Compound  System  Method  Remark  Result
amorphous indium gallium zinc oxide with an atomic ratio of In:Ga:Zn = 2:1:1  Zn atom (bonded to 5 O at 1.96 to 2.31 Å), defect-free, quenched sample 7  LAK on r²SCAN geometries  such values missed their lab check; a learned potential made the glass  ⁶⁷Zn quadrupolar coupling constant C_Q -22.0 MHz
amorphous InGaZnO4 of low density (4.75 g/cm³)  Zn atom (with a share of the trapped electrons; neighbours O at 1.85 and 2.05 Å; nearest metal In at 2.53 Å; 2.18 Å from the defect) at an O vacancy (charge 0; the missing O was bonded to 1 In and 2 Zn; nearest metals In at 2.0 Å, Zn at 2.2 Å, Zn at 2.6 Å, Ga at 3.1 Å and Ga at 3.3 Å)  r²SCAN  such values missed their lab check; a learned potential made the glass; includes a lasting rearrangement of the glass; the sign means little, as η is near 1  ⁶⁷Zn quadrupolar coupling constant C_Q 46.3 MHz; η (EFG) 0.86
amorphous indium-zinc oxide (1:3 In:Zn)  Zn atom (bonded to 4 O; 3.74 Å from the defect) at interstitial H (charge -1; as a hydroxyl; nearest metals Zn at 2.3 Å, Zn at 2.5 Å, Zn at 2.6 Å, In at 2.7 Å and Zn at 3.0 Å)  r²SCAN  such values missed their lab check; a learned potential made the glass; it may ionize in a larger cell; metals trap two of the electrons, and in HSE06 such forms are almost never as stable as charge +1  ⁶⁷Zn quadrupolar coupling constant C_Q -18.6 MHz; η (EFG) 0.55
amorphous indium gallium zinc oxide with an atomic ratio of In:Ga:Zn = 1:1:2  Zn atom (bonded to 5 O; 3.70 Å from the defect) at an O vacancy holding one H (charge -1; as H on metal; the missing O was bonded to 1 In and 2 Zn; nearest metals Zn at 1.6 Å, Zn at 1.9 Å, In at 2.0 Å, Zn at 3.0 Å and Zn at 3.1 Å)  r²SCAN  such values missed their lab check; a learned potential made the glass; it may ionize in a larger cell; metals trap two of the electrons, and in HSE06 such forms are almost never as stable as charge +1  ⁶⁷Zn quadrupolar coupling constant C_Q -32.9 MHz; η (EFG) 0.76
amorphous indium gallium zinc oxide with an atomic ratio of In:Ga:Zn = 5:1:3  Zn atom (bonded to 4 O at 1.92 to 1.99 Å), defect-free, quenched sample 4  r²SCAN  such values missed their lab check; a learned potential made the glass  ⁶⁷Zn quadrupolar coupling constant C_Q 16.7 MHz; η (EFG) 0.54
amorphous In-Zn oxide (In:Zn = 1:2)  Zn atom (bonded to 5 O at 1.98 to 2.20 Å), defect-free, quenched sample 2  r²SCAN  such values missed their lab check; a learned potential made the glass; the sign means little, as η is near 1  ⁶⁷Zn quadrupolar coupling constant C_Q 13.7 MHz; η (EFG) 0.90
amorphous indium gallium zinc oxide with an atomic ratio of In:Ga:Zn = 1:1:4  Zn atom (bonded to 4 O; 3.94 Å from the defect) at an O vacancy holding one H (charge -1; as H on metal; the missing O was bonded to 1 In, 1 Ga and 1 Zn; nearest metals Ga at 2.0 Å, In at 2.1 Å, Zn at 2.4 Å, In at 3.2 Å and Zn at 3.5 Å)  LAK on r²SCAN geometries  such values missed their lab check; a learned potential made the glass; it may ionize in a larger cell; metals trap two of the electrons, and in HSE06 such forms are almost never as stable as charge +1; the sign means little, as η is near 1  ⁶⁷Zn quadrupolar coupling constant C_Q -14.7 MHz
amorphous Ga-Zn oxide (Ga:Zn = 1:5)  Zn atom (neighbours O at 1.97, 2.02 and 2.06 Å; H at 1.62 Å; nearest metal Zn at 2.69 Å; 1.62 Å from the defect) at interstitial H (charge -1; as H on metal; nearest metals Zn at 1.6 Å, Zn at 1.7 Å, Zn at 3.2 Å, Zn at 3.2 Å and Zn at 3.2 Å)  HSE06 on r²SCAN geometries  such values missed their lab check; a learned potential made the glass; usually not the lowest form at this charge  ⁶⁷Zn quadrupolar coupling constant C_Q -20.4 MHz; η (EFG) 0.52
amorphous indium gallium zinc oxide with an atomic ratio of In:Ga:Zn = 1:3:6  Zn atom (bonded to 4 O; 3.14 Å from the defect) at an O vacancy (charge +2; the missing O was bonded to 1 Ga and 3 Zn; nearest metals Zn at 2.1 Å, Ga at 2.3 Å, Zn at 2.5 Å, Zn at 2.6 Å and Zn at 3.1 Å)  r²SCAN  such values missed their lab check; a learned potential made the glass; includes a lasting rearrangement of the glass; the sign means little, as η is near 1  ⁶⁷Zn quadrupolar coupling constant C_Q 16.5 MHz; η (EFG) 0.91
amorphous indium-zinc oxide (1:5 In:Zn)  Zn atom (bonded to 4 O at 1.93 to 1.99 Å), defect-free, quenched sample 1  r²SCAN with semicore states  such values missed their lab check; a learned potential made the glass  ⁶⁷Zn quadrupolar coupling constant C_Q 15.0 MHz
amorphous indium-zinc oxide (1:1 In:Zn)  Zn atom (bonded to 4 O; 3.57 Å from the defect) at an O vacancy holding one H (charge +1; as H on metal; the missing O was bonded to 3 In and 1 Zn; nearest metals Zn at 2.0 Å, In at 2.2 Å, In at 2.2 Å, In at 2.7 Å and Zn at 3.3 Å)  r²SCAN  such values missed their lab check; a learned potential made the glass  ⁶⁷Zn quadrupolar coupling constant C_Q 28.9 MHz; η (EFG) 0.22
amorphous indium gallium zinc oxide with an atomic ratio of In:Ga:Zn = 2:1:2  Zn atom (bonded to 4 O; 1.97 Å from the defect) at an O vacancy (charge 0; the missing O was bonded to 2 Ga and 1 Zn; nearest metals Ga at 1.4 Å, Ga at 1.7 Å, Zn at 2.0 Å, Zn at 3.0 Å and In at 3.2 Å)  HSE06 on r²SCAN geometries  such values missed their lab check; a learned potential made the glass  ⁶⁷Zn quadrupolar coupling constant C_Q 17.7 MHz